| formula | symmetry | system | method | remark | result |
|---|---|---|---|---|---|
| 4H-SiC | - | Mg-B pair (Mg_Si–B_C), 4H polytype, charge 0, spin 1/2, on the hexagonal site of Si and the quasi-cubic site of C, about C1 symmetry, nucleus: C with 3 Si at 1.83 to 1.85 Å and 1 Mg at 2.07 Å, 3.43 Å from the atom with the most spin | r²SCAN on HSE06 geometries | this charge is never the stable one; in a test radical the isotropic part was over 25% off the all-electron value | carbon-13 contact hyperfine coupling 15.8 MHz; dipolar ¹³C hyperfine coupling constant T (A∥ = a_iso + 2T) 10.6 MHz |
| C | Fd-3m | Be–vacancy pair (V_C–Be_C), charge -3, spin 1/2, about Cs symmetry, nucleus: C with 4 C at 1.52 to 1.56 Å, 1.52 Å from the atom with the most spin, mean of 2 alike | DD-PBE0 on HSE06 geometries | - | carbon-13 contact hyperfine coupling -12.0 MHz; dipolar ¹³C hyperfine coupling constant T (A∥ = a_iso + 2T) 0.68 MHz; spin density integrated over the atom's Voronoi cell -0.003 electrons |